Computed values

KLi2VO4 (space group I-42m) by optB88-vdW (remark: doubtful) -> hole effective mass (harmonic mean over directions) 2.872 m0
Bi6SeS5Te3 (space group Cm) by GAM (remark: doubtful) -> hole effective mass (harmonic mean over directions) 1.393 m0
Sn2PtS4Se2 (space group Cm) by rVV10 (remark: doubtful: it relaxed to a cell whose proportions differ from the given one's by over 8%) -> hole effective mass (harmonic mean over directions) 0.449 m0, Hill shear modulus 22.51 GPa, Young's modulus E in the Hill approximation 56.75 GPa, Poisson's ratio (Voigt–Reuss–Hill average) 0.261
CaMnCl4 (space group P2/m) by rVV10 (remark: doubtful) -> hole effective mass (harmonic mean over directions) 1.937 m0
CaAu2SiS4 (space group I222) by SCAN+rVV10 -> hole effective mass (harmonic mean over directions) 0.522 m0, median energy of optical transitions 5.841 eV
ZrSe2 (space group P63mc) by r2SCAN+rVV10 -> hole effective mass (harmonic mean over directions) 0.353 m0
BiInS3 (space group Pnma) by HISS (remark: doubtful) -> hole effective mass (harmonic mean over directions) 1.039 m0
USb2O6 (space group C2/m), sheet, 1 layer by rVV10 (remark: doubtful) -> hole effective mass (harmonic mean over directions) 2.445 m0
In3Al2GaAs3Sb3 (space group P31m) by DFT (r2SCAN) (remark: doubtful: the gap is so narrow that the bands may be inverted) -> hole effective mass (harmonic mean over directions) 0.104 m0
Na6H2ClF3 (space group Cm) by DFT (r2SCAN) (remark: doubtful) -> hole effective mass (harmonic mean over directions) 2.207 m0
KH2MnPO5 (space group Pmn21) by PBEsol+U (remark: not the ground state) -> hole effective mass (harmonic mean over directions) 2.137 m0, largest atomic spin magnetic moment 4.676 μB
Zr6MoWN12 (space group Cm) by DFT-PBEsol (remark: doubtful) -> hole effective mass (harmonic mean over directions) 1.700 m0
Ga2TeS (space group P2/m) by rev-vdW-DF2 (remark: doubtful: the gap is so narrow that the bands may be inverted) -> hole effective mass (harmonic mean over directions) 0.154 m0
calcite-type InBO3 by DFT (LDA) -> hole effective mass (harmonic mean over directions) 1.518 m0
IrSF (space group P3m1) by r2SCAN+D3(BJ) -> hole effective mass (harmonic mean over directions) 1.016 m0
CsK2I2Br (space group Cmmm) by DFT (r2SCAN) (remark: doubtful) -> hole effective mass (harmonic mean over directions) 1.183 m0
K4InBr5 (space group I4/m) by DFT (r2SCAN) -> hole effective mass (harmonic mean over directions) 0.782 m0
NaLiH2Se2 (space group Pnn2) by DFT (LDA) (remark: doubtful) -> hole effective mass (harmonic mean over directions) 0.890 m0
Sr2ScBiO6 (space group R-3) by MVS (remark: doubtful) -> hole effective mass (harmonic mean over directions) 2.994 m0
BaCaAl4Se4Te4 (space group C222) by mBEEF -> hole effective mass (harmonic mean over directions) 0.687 m0
PbHgZnS3 (space group C2) by DFT-PBEsol -> hole effective mass (harmonic mean over directions) 0.415 m0
Sr4SbTe2Cl (space group I4/mmm) by DFT-PBEsol -> hole effective mass (harmonic mean over directions) 0.409 m0, Hill shear modulus 19.88 GPa, Young's modulus E in the Hill approximation 49.51 GPa, elastic stiffness coefficient c11 84.66 GPa, elastic stiffness coefficient c12 10.13 GPa
BaAl2Se4 (space group Cccm) by DFT-PBEsol (remark: doubtful: two programs disagree under PBEsol) -> hole effective mass (harmonic mean over directions) 0.813 m0
Bi2S2Te (space group R3m) by mTASK -> hole effective mass (harmonic mean over directions) 1.119 m0